First-principles data

wurtzite GaN (P63mc), Al on Ga's site next to O on N's site | DFT-HSE06 (remark: shallow levels aren't counted) | charge state stable across the entire band gap: 1 e